Crystal  Space group  System  expt.  Method  Remark  Result
surface reaction N(CH3)2_ad → CH3NCH2_ad + H_ad on Si-terminated Mo3Si(110) in the presence of 11.8 coadsorbed O per nm²  -  in-plane cell area 1.35 nm²  -  r²SCAN+rVV10//rev-vdW-DF2  the same calculation in rev-vdW-DF2 missed its lab check on clean surfaces' barriers; the surface itself rearranges; the layer has a lower arrangement that the search missed  transition-state energy relative to the adsorbed reactant 1.03 eV
SiO2(101) (α-cristobalite, 4.9 single silanols/nm²)  -  band of the rock of CH3 bonded to Si (mixed with the antisymmetric Si-C stretch of CH3 bonded to Si; motion of the slab's own bonds; the 3rd highest in wavenumber of 3 such; 2 modes per cell) at the reacting site before the step O-SiMe3* + SiH(NMe2)3 → O-SiH(NMe2)2* + SiMe3(NMe2) (earlier: SiMe3(NMe2) binds at O-H and loses NMe2 as HNMe2), in-plane cell area of 1.6 nm²  -  r²SCAN+rVV10  not checked against measurements; less sure, as it couples to atoms that were held  out-of-plane IR intensity per cell 1.8 km/mol
(40-43)-oriented Co surface  P63/mmc  unreconstructed stepped surface, (10-11) terraces with closely spaced top two planes, PBEsol minimum-energy edge termination with 8-fold coordinated Co as its least coordinated atom  Co (Fm-3m): mean surface energy 1.95 J/m² (solid at melting point)  LDA on rescaled PBEsol geometries  not checked against measurements  surface formation energy 3.13 J/m^2
interstitial Si in amorphous W39Si23N38  -  largest interstitial voids as initial sites, relaxed, arithmetic mean over sites  -  PBEsol on r²SCAN geometries  not checked against measurements; a learned potential made the glass; the glass settled further at some sites  incorporation energy with respect to bulk Si -0.51 eV